Computed values

DyCr6Ge6 in Amm2, no. 38 by r²SCAN -> bulk modulus K 84 GPa
MgEu$_{2}$Si$_{2}$O$_{7}$ in #113 by r²SCAN -> bulk modulus K 96 GPa
Rb2KAs2Cl9 in P321, no. 150 by r²SCAN+rVV10 -> bulk modulus K 18 GPa
Ta10Nb in C2/m by r²SCAN -> bulk modulus K 200 GPa
γ-CaSO$_{4}$ in #180 by r²SCAN -> bulk modulus K 66 GPa; vs measured: CaSO4 (anhydrite, Cmcm): bulk modulus = 56.1 GPa
PdLaSiN in #129 by r²SCAN -> bulk modulus K 140 GPa
IrCo$_{3}$Fe$_{4}$ in #123 by r²SCAN -> bulk modulus K 207 GPa
Sr$_{3}$GeTe$_{4}$ in #31 by r²SCAN+rVV10 -> bulk modulus K 34 GPa
Al$_{3}$PdNi$_{2}$Y$_{3}$ in #189 by r²SCAN -> bulk modulus K 99 GPa
CrIn$_{2}$F$_{6}$ in #2 by r²SCAN+U -> bulk modulus K 33 GPa
Sc2NiAgC in P4/mmm by r²SCAN -> bulk modulus K 127 GPa
InNb$_{3}$ in #63 by r²SCAN -> bulk modulus K 157 GPa
Y2MnPd9 in P4/mmm, no. 123 by r²SCAN -> bulk modulus K 143 GPa
BaAgFeF7 in Cc by r²SCAN+U -> bulk modulus K 45 GPa
MoRu2B4 in Immm by r²SCAN -> bulk modulus K 328 GPa
In$_{2}$Pd$_{5}$Ca in #139 by r²SCAN -> bulk modulus K 113 GPa
Ga$_{4}$Ru$_{2}$NiY in #166 by r²SCAN -> bulk modulus K 130 GPa
Ga$_{3}$PdCa$_{3}$Ge$_{2}$ in #189 by r²SCAN -> bulk modulus K 67 GPa
FeTaB$_{2}$ in #62 by r²SCAN -> bulk modulus K 275 GPa
C6H16N2O10Te2V2 in P-1 by r²SCAN+rVV10 -> bulk modulus K 30 GPa
Pt$_{8}$YLa$_{3}$ in #160 by r²SCAN -> bulk modulus K 162 GPa
CuCsS$_{4}$ in #19 by r²SCAN+rVV10 -> bulk modulus K 21 GPa
AlTb$_{3}$ in #221 by r²SCAN -> bulk modulus K 51 GPa
Fe$_{2}$WV in #123 by r²SCAN -> bulk modulus K 179 GPa